Calculated properties

amorphous oxide with a metal composition of In:Ga:Zn = 1:3:6, Zn atom (neighbours O at 1.91, 1.95 and 2.08 Å; H at 1.71 Å; nearest metal Zn at 2.58 Å; 1.71 Å from the defect) at an O vacancy holding two H (charge 0; as two H on metals; the missing O was bonded to 4 Zn; nearest metals Zn at 1.8 Å, Zn at 2.1 Å, Zn at 2.4 Å, Zn at 2.8 Å and Ga at 3.4 Å) / HSE06 on r2SCAN geometries (remark: such values missed their lab check; a learned potential made the glass) / C_Q (e²qQ/h) of ⁶⁷Zn -22.6 MHz / asymmetry parameter η of the electric field gradient tensor 0.59
amorphous GaZnO_x (Ga/Zn = 1/5), Zn atom (bonded to 4 O; 2.56 Å from the defect) at interstitial H (charge -1; as a hydroxyl; nearest metals Zn at 2.3 Å, Zn at 2.4 Å, Zn at 2.6 Å, Ga at 2.6 Å and Zn at 2.6 Å) / r2SCAN meta-GGA (remark: such values missed their lab check; a learned potential made the glass; metals trap two of the electrons, and in HSE06 such forms are almost never as stable as charge +1; includes a lasting rearrangement of the glass) / C_Q (e²qQ/h) of ⁶⁷Zn 21.3 MHz / asymmetry parameter η of the electric field gradient tensor 0.32
amorphous Ga-Zn oxide (Ga:Zn = 1:2), Zn atom (bonded to 5 O; 3.71 Å from the defect) at an O vacancy with one H 3.8 Å away (charge -1; as H on metal; the missing O was bonded to 2 Ga and 1 Zn; the metals nearest to the vacant site are Zn at 1.7 Å, Ga at 1.8 Å, Zn at 2.1 Å, Zn at 2.4 Å and Zn at 2.8 Å) / HSE06 on r2SCAN geometries (remark: such values missed their lab check; a learned potential made the glass; metals trap two of the electrons, and in HSE06 such forms are almost never as stable as charge +1) / C_Q (e²qQ/h) of ⁶⁷Zn -20.4 MHz
amorphous InZnO_x (In/Zn = 1/2), Zn atom (bonded to 5 O; 3.92 Å from the defect) at interstitial H (charge -1; as H on metal; nearest metals Zn at 1.6 Å, In at 1.9 Å, Zn at 2.1 Å, Zn at 2.6 Å and Zn at 3.2 Å) / r2SCAN meta-GGA (remark: such values missed their lab check; a learned potential made the glass; usually not the lowest form at this charge) / C_Q (e²qQ/h) of ⁶⁷Zn -11.7 MHz / asymmetry parameter η of the electric field gradient tensor 0.48